Calculated properties

the reaction CHNCH* → HCN* + CH* on Al/Co-terminated CoAl(110) | rev-vdW-DF2 | transition-state C–N bond length for the bond being broken 1.81 Å | absolute value of the transition-state imaginary frequency, frozen slab 423 cm^-1 | net Bader charge on the adsorbate in the activated complex -1.94 e | ZPE correction to the forward barrier -0.09 eV
CH3NCH* fragmentation step giving CH3N* + CH* on an Co(0001) slab | rev-vdW-DF2 (remark: the barrier may be too low, as DFT didn't follow the whole path) | transition-state C–N bond length for the bond being broken 1.93 Å | absolute value of the transition-state imaginary frequency, frozen slab 194 cm^-1 | net Bader charge on the adsorbate in the activated complex -0.90 e | ZPE correction to the forward barrier -0.08 eV